| formula | case | functional | remark | log stability constant (log₁₀ K) at 25 °C |
|---|---|---|---|---|
| Cu(H2O)4+ + C5H7O2- = Cu(C5H7O2)(H2O) + 3 H2O (in aqueous solution) | ligand, in any protonation state: acetylacetonate | r2SCAN-D4/SMD//B3LYP-D4 with no outer waters | the same calculation in ωB97M-V/SMD missed its lab check; the method's mean absolute error on like measurements is 8.8 log units | 12.6 |